We ran r2SCAN+rVV10 on RuCp2 adsorbed on bare β-Si3N4(10-10) (intact molecule, surface coverage 0.76 nm^-2) and found that its shortest bond from adsorbate Ru to surface Si is 2.62 Å, its largest change in Ru-C bond length on adsorption is 0.088 Å and its largest change in C-C bond length on adsorption is -0.017 Å.